A sheet of CoCl3 (P-31m) (3 layers) was studied in HISS, where its computed minimum direct band gap equals 4.024 eV.
Within r2SCAN+D3(BJ), orthorhombic TiMo3S6Se2 (Pmm2, No. 25) is found to have an electronic DOS in a window of about ±0.4 eV centered on the Fermi energy of 0.331 states/eV per atom.
The (010) facet of monoclinic K2Cd3SnP4 (Cm, No. 8) (6.4 Å thick layer) was studied in PET-MAD-S 1.6+D3(BJ) (machine-learned potential), where its surface energy σ equals 0.7 J m⁻².
The As_Si defect in thortveitite-type scandium disilicate (substitution level 1/8) was studied in r2SCAN meta-GGA, where its computed widest DOS gap near the Fermi level EF equals 3.170 eV and its computed energy gap between occupied and unoccupied states equals 0.882 eV.